Simulation summary

We ran r2SCAN+rVV10 on the band of the antisymmetric deformation of CH3 bonded to Si (2 modes per cell) at the reacting site after the step O-H* + SiMe2(NMe2)2 → O-SiMe(NMe2)2* + CH4 on amorphous SiO2 surface with 4.1 OH groups per nm² (cell area 1.5 nm²) (remark: not checked against measurements; one small patch, and a learned potential made the glass; the product may have lower forms) and found that its infrared intensity (per cell, field normal to the surface) is 2.9 km/mol. We ran r2SCAN+rVV10 on the band of the Al-O stretch of OH bonded to Al (mixed with the motion of the slab's own bonds; 7 modes per cell) on hydroxylated α-Al2O3(0001), with 5.1 terminal OH and 5.1 bridging OH per nm² (1.4 nm² cell) (remark: not checked against measurements) and found that its infrared intensity (per cell, field normal to the surface) is 290 km/mol. We ran r2SCAN+rVV10 on the band of the symmetric Si-H stretch of SiH3 bonded to Si (one mode per cell) at the reacting site before the step SiH3* → SiH* + H2(g) (at two bonded surface atoms (Si-SiH3 and Si-H)) on Si(110) covered with hydrogen except at the reacting site (cell area 1.3 nm²) (remark: not checked against measurements; this method's intensities are noisy on Si and Ge, and weak ones by twofold or more) and found that its infrared intensity (per cell, field normal to the surface) is 25 km/mol. We ran DFT-PBEsol on the band of the umbrella of CH3 bonded to C (mixed with the wag of CH2 bonded to C and N; 6 modes per cell) at the reacting site after the step Hf(NEtMe)4 → Hf(NEtMe)3* + NEtMe* on pristine β-Si3N4(0001) (cell area 1.5 nm²) (remark: not checked against measurements; the product may have lower forms; rough, from few k-points) and found that its infrared intensity (per cell, summed over both in-plane directions) is 100 km/mol.